| Compound | System | Theory | Remark | Result |
|---|---|---|---|---|
| isolated TiO₂(001) slab of 5 cation planes built from the α-PbO₂-like Pbcn phase | indices based on a 4.5 × 5.5 × 4.9 Å unit cell, bare surfaces | r²SCAN+rVV10 | not checked against measurements | out-of-plane distance between metal-ion layers 1 and 2, numbered from each free surface and averaged over the two 2.374 Å; out-of-plane distance between metal-ion layers 2 and 3, numbered from each free surface and averaged over the two 2.470 Å |
| free-standing (101) slab of monoclinic (P21/c) Hf₀.₅Zr₀.₅O₂ with 5 cation layers | plane-by-plane Hf/Zr ordering, uncovered surfaces | r²SCAN+rVV10 | not checked against measurements | vertical distance from cation layer 1 to cation layer 2, counted from the face where the vacuum level is higher 1.357 Å; vertical distance from cation layer 2 to cation layer 3, counted from the face where the vacuum level is higher 1.861 Å; vertical distance from cation layer 3 to cation layer 4, counted from the face where the vacuum level is higher 2.059 Å; vertical distance from cation layer 4 to cation layer 5, counted from the face where the vacuum level is higher 1.149 Å |